hydroxylated monoclinic HfO2(-111) with terminal and bridging OH densities of 2.3 and 2.3 nm⁻² respectively, band of the umbrella of CH3 bonded to S (one mode per cell) at the reacting site after the step OH* + MeSO3H → O3SMe* + H2O, 1.3 nm² cell
functional: PBEsol
remark: not checked against measurements; the product may have lower forms
IR intensity per cell with the field normal to the surface: 16 km/mol

β-Si3N4(0001) with 6.0 NH2 and 6.0 NH per nm², band of the antisymmetric deformation of CH3 bonded to N (4 modes per cell) at the reacting site after the step N-Hf(NH2)(NMe2)2* + NH3 → N-Hf(NH2)2(NMe2)* + HNMe2 (earlier: Hf(NMe2)4 binds at N-H and loses NMe2 as HNMe2, then NH3 replaces the grafted group's NMe2 with NH2, releasing HNMe2), 1.5 nm² cell
functional: PBEsol
remark: not checked against measurements; another conformer than in r2SCAN+rVV10; the product may have lower forms
IR intensity per cell with the field normal to the surface: 5.9 km/mol